Calculated properties

We ran optB88-vdW//rev-vdW-DF2 on dissociation of adsorbed SiHCl$_3$ into SiHCl$_2$* and Cl* on Si-terminated CoSi$_2$(111) bearing 1.3 ⁱPr-amd per nm² (1.49 nm² cell, iPr-amd: N,N'-diisopropylacetamidinate) (remark: not checked against measurements) and found that its Δ$_r$E for separately adsorbed species is -0.89 eV.